We ran r2SCAN on a (001) slab of Nb$_{5}$Si$_{3}$ [I4/mcm, tetragonal] and found that its surface energy γ is 2.23 J/m^2. We ran r²SCAN+rVV10 on a (213) slab of scheelite-type AgTcO$_{4}$ [I4$_{1}$/a, tetragonal] and found that its surface energy γ is 0.49 J/m^2. We ran r2SCAN on the (112) surface of TiW3 [Immm] and found that its surface energy γ is 3.08 J/m^2. When a (21$\bar{3}$1) slab of Y$_{2}$Ni$_{3}$Ir [R$\bar{3}$m, rhombohedral] (no spin) is calculated with PBEsol, the surface energy γ is 1.88 J/m^2. We ran r²SCAN+rVV10 on a (101) slab of YSbTe [Pnma, orthorhombic] and found that its surface energy γ is 0.80 J/m^2. We ran r2SCAN on the (001) surface of Ag6Pb3ZnFe2S12 [I-4] and found that its surface energy γ is 0.36 J/m^2. We ran r2SCAN on a (110) slab of Co$_{2}$RuAl [Fm$\bar{3}$m, cubic] and found that its surface energy γ is 2.39 J/m^2. We ran r²SCAN+rVV10 on the (221) surface of Mg5In3 [Cmmm] and found that its surface energy γ is 0.66 J/m^2. We ran r2SCAN on the (0001) surface of ZrFe6Ge6 [P6/mmm] and found that its surface energy γ is 1.37 J/m^2. When a (100) slab of SrMgSn [Pnma, orthorhombic] is calculated with r2SCAN, the surface energy γ is 0.72 J/m^2. We ran r²SCAN+rVV10 on a (100) slab of BaSr$_{2}$Sn$_{3}$O$_{9}$ [C2, monoclinic] and found that its surface energy γ is 1.65 J/m^2. We ran r2SCAN on the (110) surface of Pd5B [C2/m] and found that its surface energy γ is 1.59 J/m^2. We ran r2SCAN on a (105) slab of HoPt$_{4}$ [Imma, orthorhombic] and found that its surface energy γ is 1.74 J/m^2. When a (110) slab of CuZn$_{2}$AlS$_{4}$ [I$\bar{4}$, tetragonal] is calculated with r2SCAN, the surface energy γ is 0.78 J/m^2. When a (210) slab of ordered ZnSnAs$_{1.5}$P$_{0.5}$ [C2, monoclinic] is calculated with r²SCAN+rVV10, the surface energy γ is 0.88 J/m^2. When the (001) surface of LaCuGe2 [Cmcm] is calculated with r2SCAN, the surface energy γ is 0.98 J/m^2.